At the DFT-r2SCAN level, In5N2P3 in Cm (-2% biaxial strain in the (11-20) plane) shows a longest distance from P to its first shell of neighbours of 2.519 Å and a strain normal to the (11-20) plane of 1.709 %.
According to DFT-PBE, InAlPAs in Pmm2 (biaxially strained by -1.2% in the (001) plane) has a longest distance from P to its first shell of neighbours of 2.569 Å and a strain normal to the (001) plane of 1.215 %.
According to DFT-PBE, InGaPAs in Pmm2 (biaxially strained by +1% in the (100) plane) has a longest distance from P to its first shell of neighbours of 2.589 Å and a strain normal to the (100) plane of -0.548 %.
At the DFT-PBE level, Ga₄PAsSb₂ in Pm ([100] axis strained uniaxially by +2.4%) shows a longest distance from P to its first shell of neighbours of 2.479 Å and a mean transverse strain of -0.681 %.